DFT results

Task: estimate the r2SCAN+U result for β-NiC₂O₄(011) surface (outermost layer O, subsurface O and C, from the bulk band edges).
Answer: electron affinity 4.43 eV

Task: estimate the HSE06 result for Al on Ge's site in Cu2CdGeSe2S2 (Fmm2).
Answer: (−/0) level relative to the valence band maximum 0.05 eV and (−/0) level's depth below the conduction band minimum 1.17 eV

Q: What does r2SCAN with HSE06 band edges give for Cr on Ca's site in Sr4CaO5 (I4/m) (remark: further charges may be stable)?
A: The (3+/4+) level relative to the valence band maximum is 0.45 eV, the (3+/4+) level's depth below the conduction band minimum is 4.44 eV, the (2+/3+) level relative to the valence band maximum is 1.13 eV, the (2+/3+) level's depth below the conduction band minimum is 3.76 eV, the (+/2+) level relative to the valence band maximum is 1.72 eV and the (+/2+) level's depth below the conduction band minimum is 3.17 eV.

Task: estimate the r2SCAN result for Oᵢ migration in GaSb (charge state 0).
Answer: energy barrier for three-dimensional migration 1.33 eV